Computed values

DFT-LDA gives gamma-TiAl (P4/mmm) a repulsion by spin fluctuations μₛ of 0.44.